First-principles data

According to r²SCAN+rVV10, calibrated, Na₇Sb₆S₁₃ in R3̄ (element: Sb) has an antimony-121 chemical isomer shift of -6.24 mm/s.
At the r²SCAN+rVV10 level, rucklidgeite (PbBi₂Te₄) in R3̄m shows a theoretical density of 7.64 g cm⁻³, an E_compound − E_competing phases of 7 meV/atom and a cohesive energy per atom of 2.93 eV per atom. Experiment gives PbBi2Te4 (R-3m) a density of 7.93 g/cm³ (trigonal, X-ray density).